PBEsol on HSE06 geometries gives Ge at the N position in wurtzite GaN (P6_3mc) (charge 0, spin 1/2, about C1 symmetry, nucleus: Ga with 3 N at 1.95 Å and 1 Ge at 2.24 Å, 2.24 Å from the atom with the most spin) (remark: the isotropic part lacks core polarization) a Fermi contact term for ⁶⁹Ga of -52.5 MHz and a b(⁶⁹Ga) (axial hf term, A∥ = a + 2b) of -1.34 MHz.